Computed values

With r2SCAN+U, we obtain for GeO2 (space group P-31m) a relative weight of four-phonon processes in the scattering of heat-conducting phonons at 300 K (r2SCAN+U Boltzmann transport) of 2.0 %.